Simulation summary

Crystal, Space group, Theory, Result
CsCuBeS2, "Cmme, No. 67", DFT (r2SCAN), electron effective mass for density of states calculations 0.54 mₑ; CB effective density of states at room temperature 1e+19 cm^-3; splitting between the lowest and second-lowest conduction bands 0.16 eV; mh 0.76 mₑ; hole DOS mass mdh 2.2 mₑ; valence-band effective DOS at room temperature 7.9e+19 cm^-3
ordered AgI0.8Cl0.2, "R3m, No. 160", r²SCAN+rVV10, hole eff. mass (ab plane) 0.80 mₑ
In2Sn2Bi, "I4/mmm, No. 139", r²SCAN+rVV10, Fermi-level density of states 0.46 per eV per atom
Ni2Rh3O8, C2/m, r²SCAN+U, principal EFG component Vzz at the Ni site 3.70 ×10²¹ V/m²; asymmetry parameter of the electric field gradient at Ni 0.05; magnitude of the Ni quadrupole coupling constant 14.5 MHz; highest Ni NQR frequency 7.25 MHz
Ca3GaP, Pnma, r²SCAN+rVV10, "CIELAB lightness L* 69; redness (a*) 6; CIE 1976 b* coordinate 11; CIE 1976 a,b chroma 13"
α-copper arsenate, "P21/c, No. 14", DFT (r2SCAN), calculated bandgap energy 1.37 eV
Na5InO4, Pmmn, DFT (r2SCAN), distance to the convex hull 6 meV per atom; cohesion energy 3.48 eV/atom; mass per unit volume 3.21 g/cc
Y4Ir2Ag, "R-3m, No. 166", DFT (r2SCAN), "ħω_p (intraband, unscreened) 4.23 eV; lowest principal unscreened plasma frequency 4.06 eV; energy of the lowest-lying plasmon 11.65 eV; plasmonic figure of merit −ε′/ε″ at 633 nm 0.20; solar absorptivity of the opaque material 48 %; T_vis of a 10 nm film 38 %"